DFT results

Task: estimate the r²SCAN result for the Nb-Cu-Pb compound NbCu3Pb10 in I4/m.
Answer: formation energy 0.1 eV per atom